Calculated properties

DFT-r2SCAN predicts that YAgBi2(001) surface (space group #129) has an oxygen adsorption energy calculated with the r²SCAN functional of -1.039 eV, an OOH adsorption energy (r2SCAN) of 1.75 eV and a ΔE(O*) − ΔE(OOH*) computed with r2SCAN of -2.79 eV.
G0W0 from r2SCAN, before the exciton gives cubic Na2MoO4 a calculated fundamental gap from G0W0 without electron–hole interaction of 7.48 eV.
r2SCAN+rVV10 predicts that Ba2Zr6BCl17 (space group #87) has a total magnetic moment per atom of 0.0 μB per atom.
band alignment in G0W0 (on r2SCAN's bands) gives Na2Pb3S4(0001) surface (space group #166) an ionization energy (G0W0) of 3.38 eV and an electron affinity χ at the G_0W_0 level of 1.71 eV.
DFT-PBEsol gives Th5AsSe4 (space group #71) a modulus of rigidity of 32 GPa and an E of 89 GPa.
When MgCO3 (R-3c) is measured, the density is 3 g/cm³ (magnesite, specific gravity). DFT-HSE06 predicts that magnesite (MgCO3) (space group R-3c) has a calculated smallest direct gap of 7.77 eV, a ρ_calc of 3.00 g/cm^3 and an energy relative to competing phases of -124 meV atom⁻¹.
r2SCAN+rVV10 gives GdMgIn (space group P-62m) a formation energy of -0.5 eV per atom.
DFT-r2SCAN predicts that Sm2Ta3O8S2 (space group #55) (remark: 4f moments left out) has a largest local moment of 0.28 μ_B, a volume magnetization μ_0M of 0.00 T and an energy gain of the FM state over the most stable alternative spin configuration of -114 meV per magnetic atom.
DFT-r2SCAN gives the neutral Cu vacancy in Cu2MgIn2S5 (space group #8) (Cu-rich) a formation energy E_f of 0.4 eV.
r2SCAN+rVV10 gives TeSe (space group #1) a ρ_calc of 5.69 g/cm^3, an energy relative to competing phases of 2 meV atom⁻¹ and an atomisation energy per atom of 2.62 eV per atom.
DFT-HSE06 predicts that Ag2CuTaTe4 (space group #111) has a calculated smallest direct gap of 2.23 eV and a calculated SOC-corrected band gap of 1.65 eV.
DFT-r2SCAN predicts that ZrCoSiH (space group P4/nmm) has a ρ_calc of 6.49 g/cm^3, an energy relative to competing phases of -9 meV atom⁻¹, an atomisation energy per atom of 5.07 eV per atom and a DOS(E_F) of 0.34 per eV per atom.
DFT-r2SCAN predicts that TiGeO4(100) surface (space group #65) has an ionization potential of 7.8 eV.
HSEsol gives cubic BAs a total magnetic moment per atom of 0.0 μB per atom.
DFT-r2SCAN predicts that Li4P2O7(010) surface (space group #2) has a semi-local DFT electron affinity (EA) of 0.54 eV and a depth of the valence band maximum below the vacuum level in semilocal DFT of 7.00 eV.
a hydrogen-like model (on r2SCAN+rVV10's band mass) predicts that a H interstitial in In4As3P (space group #215) (remark: a hydrogen-like estimate) has an energy separation between the deepest defect level and the nearest band edge of 0.00 eV and a depth of the donor charge transition level from the CBM of 0.00 eV.
DFT-r2SCAN gives TaNb2W8 (space group C2/m) a bulk modulus of 280 GPa.
a hydrogen-like model (on r2SCAN+rVV10's band mass) predicts that interstitial Li in MgHg2Cd2Te5 (space group I-4m2) (remark: a hydrogen-like estimate) has a depth of the donor charge transition level from the CBM of 0.01 eV and an energy separation between the deepest defect level and the nearest band edge of 0.01 eV.
optB86b-vdW gives Sr2PdGa (space group #160) a ρ_calc of 4.43 g/cm^3, an energy relative to competing phases of 37 meV atom⁻¹ and a DOS(E_F) of 0.88 per eV per atom.
DFT-HSE06 gives Cs2MgSnTe4 (space group #121) a calculated smallest direct gap of 2.20 eV and a calculated SOC-corrected band gap of 1.55 eV.
HSEsol gives InAl31Si16Te16 (space group P2) a calculated VBM–CBM gap of 1.5 eV.
r2SCAN+rVV10 predicts that NiZn15Sn16Sb16As16 (space group #1) has an average volume per atom of 28 Å^3/atom.
r2SCAN+rVV10 predicts that a neutral Se vacancy in CuHg2InSe4 (space group Cm) has a ΔM_tot per vacancy of 0.00 μ_B.
r2SCAN+rVV10 predicts that K3GaTe3 (space group P21/c) has a total magnetic moment per atom of 0.0 μB per atom.